First-principles data

Compound; Case; Functional; Remark; O 1s XPS binding energy shift vs. the mean over O atoms in the defect-free film [eV]
a-InGaZnO₄ obtained at a quenching rate of 3 K ps⁻¹; "O atom (of a hydroxyl; neighbours Zn at 2.11 Å (which has 5 O), In at 2.24 Å (6 O), Zn at 2.48 Å (5 O); H at 0.988 Å; 0.99 Å from the defect) at interstitial H (charge -1; as a hydroxyl; nearest metals In at 2.5 Å, In at 2.5 Å, In at 2.7 Å, Zn at 2.8 Å and Zn at 2.8 Å)"; HSE06 ΔSCF on r2SCAN geometries; "a learned potential made the glass; it may ionize in a larger cell; metals trap two of the electrons, and in HSE06 such forms are almost never as stable as charge +1; includes a lasting rearrangement of the glass; without the cell's charged background, about 0.2 eV higher per unit of positive charge"; 0.38